| Formula | Symmetry | Case | Method | Remark | Result |
|---|---|---|---|---|---|
| Zr3Ge3N8 | C2, No. 5 | Ga at the Ge position (site 2 of 2), 1 in 6 | GGA-PBEsol | - | cell spin magnetic moment 0.995 μB; maximum local spin moment 0.116 μB |
| AlIn5P4As2 | P3m1, No. 156 | Sn at the As position (next to 4 In), 1 in 8 | HSE06+D3(BJ) | doubtful | cell spin magnetic moment 0.000 μB; maximum local spin moment 0.000 μB |
| ZnMnO2 | P1, No. 1 | neutral O-site vacancy (site 3 of 4), 32-atom cell | GGA-PBE | - | cell spin magnetic moment 0.000 μB; maximum local spin moment 3.789 μB |
| Zn3Cd2MgO6 | Cm, No. 8 | neutral Cd-site vacancy (site 2 of 2), 36-atom cell | r²SCAN+rVV10 | - | cell spin magnetic moment 2 μB; maximum local spin moment 0.326 μB |
| MnLi2O2 | P-3m1, No. 164 | N at the O position, 25% N | GGA-PBEsol | - | cell spin magnetic moment 9 μB |
| rutile MgF2 | P4_2/mnm, No. 136 | Sb at the Mg position, under +1.5% of biaxial strain in the (001) plane, 1 in 8 | AM05 | - | cell spin magnetic moment 1 μB; maximum local spin moment 0.671 μB |
| NbFeO4 | F222, No. 22 | Zn at the Fe position, 1 in 8 | r2SCAN meta-GGA | - | cell spin magnetic moment 4 μB; maximum local spin moment 3.844 μB |
| Al3GaIn2N6 | Cm, No. 8 | neutral N-site vacancy (site 3 of 6), 36-atom cell | GGA-PBEsol | doubtful | cell spin magnetic moment 0.331 μB; maximum local spin moment 0.035 μB |
| rock-salt PbS | - | neutral S on the Pb site, 32-atom cell | GGA-PBEsol | doubtful | cell spin magnetic moment 1.942 μB |
| MoTiN2 | P3m1, No. 156 | O at the N position (site 2 of 4), 25% O | WC | doubtful | cell spin magnetic moment 0.001 μB |
| MnLiF3 | R-3, No. 148 | Pb at the Li position, 1 in 8 | GGA-PBEsol | doubtful: the cell isn't fully relaxed | cell spin magnetic moment 1 μB; maximum local spin moment 4.522 μB |
| layered hexagonal AlN | - | neutral N-site vacancy, 32-atom cell | B3LYP | doubtful | cell spin magnetic moment 0.500 μB; maximum local spin moment 0.036 μB |
| Ge2Si3 | Cm, No. 8 | neutral Ge-site vacancy (next to 4 Si), 30-atom cell | vdW-DF-cx | doubtful | cell spin magnetic moment 0.415 μB; maximum local spin moment 0.146 μB |
| NiO | R-3m, No. 166 | neutral Ni-site vacancy, 28-atom cell | GGA-PBEsol | - | cell spin magnetic moment 0.001 μB; maximum local spin moment 1.265 μB |
| β-Ge3N4 | P6_3/m, No. 176 | neutral Ge self-interstitial, 28-atom cell | DFT-LDA | doubtful | cell spin magnetic moment 0.387 μB; maximum local spin moment 0.136 μB |
| GaIn2P2As | Imm2, No. 44 | neutral As self-interstitial, 30-atom cell | revPBE | doubtful | cell spin magnetic moment 1.003 μB |